When the (112) surface of tetragonal (P42/nmc) HfO2 (indexed on the primitive cell, with water at a chemical potential of -1.0 eV from a free molecule's energy at 0 K, lowest termination found) is calculated with r²SCAN+rVV10 (remark: not checked against measurements), the Γ_H2O is 5.5 H2O per nm².
When the (100) surface of body-centred tetragonal (P42/mnm) GaN (with water at a chemical potential of -1.0 eV from a free molecule's energy at 0 K, lowest termination found) is calculated with r²SCAN+rVV10 (remark: not checked against measurements), the Γ_H2O is 11.5 H2O per nm².